First-principles data

1. As2 Ir1 Mg1 [R3m, #160], at p = 3 GPa: GGA-PBE relative change in volume ΔV/V_0 -3.869 %
2. Zr2Si3C3Sn2 [P3m1], at 2 GPa: r²SCAN relative change in volume ΔV/V_0 -1.648 %
3. Br1 N1 Ni2 [P3m1, #156], at p = 10 GPa: GGA-PBEsol relative change in volume ΔV/V_0 -7.082 %
4. Sn2GeSe6 [P-31m], at 3 GPa: PBE+D3(BJ) relative change in volume ΔV/V_0 -7.817 %
5. ordered Ga0.75Al0.25N [P3m1, #156], at p = 10 GPa: GGA-PBEsol relative change in volume ΔV/V_0 -4.598 %
6. ordered In0.5Ga0.5S [P-6m2, #187], at p = 0.5 GPa: PBE+D3(BJ) relative change in volume ΔV/V_0 -1.611 %
7. scheelite-type KTcO4, at p = 6 GPa: GGA-PBE relative change in volume ΔV/V_0 -17.20 %
8. Nb1 O4 Y1 [P-4m2, #115], at p = 4 GPa: GGA-PBEsol relative change in volume ΔV/V_0 -2.118 %
9. Pt2Al3 [P-3m1], at 12 GPa: GGA-PBE relative change in volume ΔV/V_0 -6.494 %
10. Al1 O3 Sc1 [R32, #155], at p = 4 GPa: GGA-PBEsol relative change in volume ΔV/V_0 -1.820 %
11. 2H-SnS2 [P-3m1], at 1.5 GPa: PBE+D3(BJ) relative change in volume ΔV/V_0 -4.324 %
12. C1 Ge7 Pb2 Si6 [P3m1, #156], at p = 0.5 GPa: GGA-PBEsol relative change in volume ΔV/V_0 -0.698 %